PBEsol Born charges predicts that the cell's unreacted O-H bonds (3, held in place) around the step O-H* + O-Hf(NEtMe)3* → (O)2Hf(NEtMe)2* + HNEtMe (earlier: Hf(NEtMe)4 binds at O-H and loses NEtMe as HNEtMe) on amorphous SiO<sub>2</sub> with 4.1 OH/nm² (cell covering 1.5 square nanometres) (remark: not checked against measurements; one small patch, and a learned potential made the glass; rough, from few k-points) has a total IR absorption intensity of these bonds' stretches in the step's initial state (E-field along the surface normal) of 57 km/mol.